{"formula": "MnGe2F6", "sg": "C2/c", "case": "(001) surface, ending in F over GeF2, from the bulk band edges", "xc": "HSE06", "electron affinity (EA) [eV]": 2.07}
{"formula": "La3WO7", "sg": "P21/m", "case": "(001)-oriented surface, outermost layer a half-occupied layer of O, subsurface O, from the bulk band edges", "xc": "r2SCAN+U", "electron affinity (EA) [eV]": 2.33}
{"formula": "Cu2MgSiSe2S2", "sg": "Fmm2", "case": "(001) surface, ending in half a plane of Cu over 2 Se, from the bulk band edges", "xc": "r2SCAN", "electron affinity (EA) [eV]": 3.32}
{"formula": "La3CuSnSe7", "sg": "P63", "case": "(10-10)-oriented surface, outermost layer Se, subsurface Se and La, from the bulk band edges", "xc": "HSE06", "electron affinity (EA) [eV]": 3.70}
{"formula": "Ca3Al2TiO8", "sg": "P21", "case": "(100)-oriented surface, outermost layer a half-occupied layer of O, subsurface 2 O, from the bulk band edges", "xc": "HSE06", "electron affinity (EA) [eV]": 2.36}
{"formula": "LaPdSbO6", "sg": "P-31c", "case": "(10-10)-oriented surface, outermost layer a half-occupied layer of La2O4, subsurface PdSb, from the bulk band edges", "xc": "r2SCAN", "electron affinity (EA) [eV]": 3.87}
{"formula": "Ag2Ga2Te3S", "sg": "C2", "case": "(001)-oriented surface, outermost layer a half-occupied layer of Te, subsurface Ag, from the bulk band edges", "xc": "HSE06", "electron affinity (EA) [eV]": 4.59}
{"formula": "Cu2B2SeS3", "sg": "C2", "case": "(11-1) surface, ending in Se over CuB, from the bulk band edges", "xc": "HSE06", "electron affinity (EA) [eV]": 3.16}
{"formula": "Ba4TiAs4", "sg": "P-43n", "case": "(210)-oriented surface, outermost layer BaAs (out of Ba5As), subsurface 3 Ba (out of Ba5As), BaAs, BaAs5, Ti, Ba5As (out of Ba5As2) and Ba2As5, from the bulk band edges", "xc": "r2SCAN+rVV10", "electron affinity (EA) [eV]": 1.99}
{"formula": "SrPdWO6", "sg": "P312", "case": "(11-22)-oriented surface, outermost layer a half-occupied layer of O, subsurface O, a half-occupied layer of O and SrPdW, from the bulk band edges", "xc": "r2SCAN", "electron affinity (EA) [eV]": 5.21}
{"formula": "TbOCl", "sg": "P4/nmm", "case": "(001) surface, ending in Cl over Tb, from the bulk band edges", "xc": "r2SCAN", "remark": "4f levels left out", "electron affinity (EA) [eV]": 2.18}
{"formula": "Cu2ZnSnSe3S", "sg": "P1", "case": "(1-10)-oriented surface, outermost layer CuSe, subsurface ZnSe, from the bulk band edges", "xc": "HSE06", "electron affinity (EA) [eV]": 5.25}